Calculations on the gas-phase reaction In(dmamp)3 → In(dmamp)2 + dmamp (dmamp: 1-dimethylamino-2-methyl-2-propoxo) with a collision-limit estimate on r²SCAN-D4//PBE0-D3(BJ) (remark: not checked against measurements) yield a log10(k∞,max/s⁻¹) at 200 °C of -11.1, a log10(k∞,max/s⁻¹) at 300 °C of -5.2 and a log10(k∞,max/s⁻¹) at 400 °C of -1.0.
Calculations on the gas-phase dissociative electron attachment e⁻ + Ta(NtBu)H → Ta(NtBu)⁻ + H with ωB97M-V//ωB97X-D3(BJ) (remark: not checked against measurements; a ground state's spin is unsure; spin-contaminated; lacks the spin-orbit correction) yield a minimum energy thermochemically required for the reaction at 0 K of 2.10 eV.
Calculations on a full inhibitor layer of butylsilane (bound by SiH3(nBu) → SiC4H11* + ½ H2) on bare TiN(100) surface (1.78 nm² slab cell, inhibitor loading 5.6 molecules/nm²) with RPBE//r²SCAN+rVV10 (remark: r2SCAN+rVV10 missed its lab check on layers' densities and losses; its electronic state is in doubt; the full layer is unfavourable at 200 °C and 100 Pa) yield a mean ΔEr per molecule of 0.99 eV and a reaction energy for returning the most weakly bound molecule to the layer of 2.08 eV.
With HSE06 on r²SCAN geometries, we obtain for an O atom (neighbours Ga at 1.86 Å (which has 4 O), Ga at 1.87 Å (4 O), Ga at 1.88 Å (3 O); 3.61 Å from the defect) at an O vacancy holding one H (charge 0; as H on metal; the missing O was bonded to 1 In, 1 Ga and 1 Zn; nearest metals In at 1.9 Å, Zn at 2.1 Å, Ga at 2.3 Å, In at 3.3 Å and In at 3.4 Å) in amorphous In-Ga-Zn oxide (In:Ga:Zn = 2:3:1) (remark: a learned potential made the glass; it may ionize in a larger cell; this form is never the stable one in HSE06) an atomic s spin population ρs in the PAW sphere of 0.006 electrons and an atomic p spin population (PAW sphere) of 0.036 electrons.
Calculations on a vacancy of Zr next to interstitial H in HfZrO4 (space group Pc) (polar orthorhombic phase, Hf and Zr in alternate (001) planes, charge -1) with r²SCAN (remark: such values missed their lab check, which had only other elements) yield an initial-state ΔBE(Hf 4f) vs. defect-free crystal (single atom at r = 4.0 Å from defect center) of -0.35 eV.
With RPBE//r²SCAN+rVV10, we obtain for the reaction Hf* + NH3(g) → Hf(NH3)* at a top Hf atom (originally bonded to 6 F) on HfF4(100) (1.52 nm² cell) (remark: not checked against measurements) a reaction energy for uptake of the ligand of -0.90 eV.
With DLPNO-CCSD(T)/CBS//B3LYP-D4 plus ωB97M-V/SMD solvation with no outer waters, we obtain for the reaction [Ru(H2O)6]²⁺ + C3H4N2 ⇌ [Ru(C3H4N2)(H2O)5]²⁺ + H2O in aqueous solution (ligand, in any protonation state: pyrazole) (remark: the same calculation in ωB97M-V/SMD missed its lab check; the method's mean absolute error on like measurements is 9.5 log units) a base-10 logarithm of the binding constant K at 25 °C of 8.9.
Calculations on the gas-phase dissociative ionization e⁻ + MoCl2(OEt) → MoCl2 + OEt⁺ (rearranged) + 2 e⁻ with ωB97M-V//ωB97X-D3(BJ) (remark: not checked against measurements) yield a minimum energy thermochemically required for the reaction at 0 K of 10.09 eV.
Calculations on vacancy-compensated Sr-doped Pca2₁ ZrO2, Sr on 3.12% of cation sites and vacancies on 1.56% of O sites (film orientation (111), +3% biaxial strain, Zr31SrO63 simulation cell, one quasi-random structure) with PBEsol (remark: not checked against measurements) yield a lattice constant a of 5.325 Å, a lattice constant b of 5.121 Å and a c-axis lattice parameter of 5.138 Å.
With HSE06 (partly with r²SCAN force constants) + T-matrix and Boltzmann transport, we obtain for a cadmium dopant on a carbon site in 3C-carborundum (space group F-43m, cubic) (charge state +1, 3 unpaired electrons, free-carrier scattering neglected, defect concentration 1 × 10²⁰ cm⁻³) (remark: the same calculation in r2SCAN missed its lab check on dopants that give free carriers; the defect's scattering is probably a little low; leaves out scattering by the defect's spin or reorientation; may not be converged in the phonon mesh; from a small supercell, whose images affect the defect strongly) a lattice thermal conductivity κL at 300 K including only the force-constant perturbation of the defect of 245 W m⁻¹ K⁻¹.
Calculations on the Al-doped (20-21)[1-210] symmetric tilt GB in hcp Ru (Γ = 1/0.72 atoms/nm²) with r²SCAN (remark: only its sign was checked against measurements; the host has moments that may be an artifact) yield a solute-induced change in the work of separation per solute atom in the Rice-Wang model, lowest-energy site on either fracture surface (negative = embrittling) of -0.60 eV and a work of separation with solute minus that without, per area (solute at the most stable site of either fracture surface) of -0.13 J m-2.
With HSE06 on r²SCAN+rVV10 geometries, we obtain for La-substituted wurtzite Al0.75Sc0.25N (16.7% cation-site substitution) (film orientation (0001), +2% biaxial strain, Al28Sc12La8N48 simulation cell, one quasi-random structure) (remark: this method missed its lab check) a calculated band gap Eg (counting any defect levels) of 3.28 eV.
With r²SCAN, we obtain for P substituting for Cu at the (211) twin boundary in θ-CuAl2 (substituting for Cu 0.5 Å from the boundary plane, one solute atom per 0.74 nm²) (remark: not checked against measurements) an E_seg relative to a substitutional site in bulk CuAl2 (negative if bound) of -0.15 eV.
Calculations on the gas-phase dissociation GaCpMe2⁻ (rearranged) → GaCpMe⁻ (rearranged) + CH3 with ωB97M-V//ωB97X-D3(BJ) (remark: not checked against measurements) yield a 0 K dissociation energy of 1.55 eV.
With r²SCAN+rVV10, we obtain for an isolated slab of 4 cation layers cleaved from bulk rutile SnO2 (P42/mnm) along the (110) plane (2×1 surface unit cell, area 43 Å², NH3 adsorbed on both sides, 1 on each) (remark: not checked against measurements) a mean bond length in cation plane 1 from each surface, averaged over both sides of 2.065 Å and a mean bond length in cation plane 2 from each surface, averaged over both sides of 2.062 Å.
Calculations on an O atom (bonded to C, and to Rh of the surface; one of 3 alike) of intact adsorbed dicobalt hexacarbonyl tert-butylacetylene on pristine Rh(111) (adsorbate coverage of 1.01 per nm²) with r²SCAN+rVV10 (remark: at best metastable, as a reacted form is lower) yield an oxygen–carbon bond length of 1.23 Å, an oxygen–rhodium bond distance to the surface of 2.19 Å and a height above the topmost non-hydrogen atom of the adsorbate-free surface of 2.1 Å.
With LAK on r²SCAN geometries, we obtain for an O atom (bonded to 3 In; 3.25 Å from the defect) at an O vacancy (charge 0; the missing O was bonded to 2 In and 1 Ga; nearest metals Ga at 1.6 Å, In at 1.9 Å, In at 2.6 Å, In at 3.5 Å and In at 3.7 Å) in In-Ga-Zn oxide (amorphous, 3:1:1 metal atomic ratio) (remark: such values missed their lab check; a learned potential made the glass; it may ionize in a larger cell) a ¹⁷O quadrupolar coupling constant C_Q of 3.86 MHz.
Calculations on the reaction AlEt3 → AlEt2* + Et* (AlEt3 = triethylaluminium) at a full inhibitor layer of butanethiol (bound by BuSH → C4H9S* + ½ H2; 5.9 per nm²) on bare Mo(110) (1.54 nm² cell) with rev-vdW-DF2//r²SCAN+rVV10 (remark: not checked against measurements; a higher saddle may lie on the way; an unconfirmed saddle; the inhibitors move aside, over an unknown barrier) yield an apparent activation energy relative to the separated reactants of 2.88 eV, a barrier height measured from the adsorbed state of 3.37 eV and a change in transition-state energy on inhibition, inhibited minus uninhibited, most favourable site on each surface of 5.04 eV.
Calculations on the etch step (*Si)SiI3 → *SiI + SiI2(g) (SiI2 leaving) on H-terminated Si(111) (one H per surface Si atom) (1.15 nm² surface cell) with RPBE//r²SCAN+rVV10 (remark: r2SCAN+rVV10 missed its lab check on desorption) yield a reaction energy ΔE with the products at infinite separation of 0.53 eV.
Calculations on a phosphorus dopant on a gallium site in beta-gallia (space group C2/m, monoclinic) (charge +2, on the Ga site with 4 O at 1.84 to 1.87 Å, atom: O with 1 P at 1.57 Å and 2 Ga at 1.95 to 2.22 Å, 1.6 Å from the defect) with r²SCAN ΔSCF (remark: such values missed their lab check) yield an O 1s core-level shift relative to the same site in the perfect crystal of 2.26 eV, an O 1s XPS chemical shift vs. the mean of all oxygen sites in the defect-free crystal of 2.38 eV, an initial-state contribution to the O 1s core-level shift relative to the same site in the perfect crystal of 1.91 eV and a final-state term of the O 1s CLS (referenced to the equivalent site in the defect-free bulk) of 0.35 eV.
With LAK on r²SCAN geometries, we obtain for an O atom (bonded to 2 Ga and 1 Zn; 3.25 Å from the defect) at an O vacancy (charge 0; the missing O was bonded to 3 Ga; nearest metals Ga at 1.4 Å, Ga at 1.7 Å, Ga at 2.1 Å, Ga at 3.5 Å and Ga at 3.5 Å) in In-Ga-Zn oxide (amorphous, 1:3:2 metal atomic ratio) (remark: such values missed their lab check; a learned potential made the glass) a ¹⁷O quadrupolar coupling constant C_Q of 5.76 MHz.
Calculations on a Si dangling bond (backed by three Si) near the interface of HfO2/SiO2 on Si(001) (0.6 Å into the Si from interface 4, the lower (001) face of Si against SiO2, total charge 0, reaction: Si• + NH3 → Si-NH2 + H) with r²SCAN+rVV10 + transition-state theory with a kT/h prefactor (remark: one path at one site in one model; the released atom ends up bonded, not free; the bonds that change differ from those named; the products have a lower arrangement; not checked against measurements) yield a log10(k_reverse [s⁻¹]) at 125 °C, incl. ZPE of 9.8 and a log10(k_reverse [s⁻¹]) at 400 °C, incl. ZPE of 11.3.
With PBEsol + Boltzmann transport with a constant mean free path, we obtain for Ba3Ge5 (space group Cmcm, orthorhombic) (structure optimized with r2SCAN, axes chosen so that c > a > b) (remark: the same calculation in r2SCAN missed its lab check) a nH(295 K) from the magnitude of the mean Hall coefficient of 2.35 ×10²² cm⁻³ and a carrier Hall mobility normalised to a mean free path of 1 nm at 295 K of 0.730 cm² V⁻¹ s⁻¹.
Calculations on the reaction HI* → H* + I* on N-terminated ε-TaN(10-11) with harmonic transition-state theory on rev-vdW-DF2 (remark: this method missed its lab check on barriers) yield a log10(kf/s⁻¹) at 200 °C of 11.0, a log10(kf/s⁻¹) at 300 °C of 11.3, a log10(kf/s⁻¹) at 400 °C of 11.5, a log10 of the reverse reaction rate per site in s⁻¹ at unit coverages and 300 °C of -9.9 and a log10 of the reaction probability per incident gas molecule at 300 °C of 0.0.